DFT results

compound  space group  functional  enthalpy of formation [eV per atom]
HgAg2GeS4  I-4, tetragonal  PET-MAD-S 1.6 (machine-learned potential)  -0.32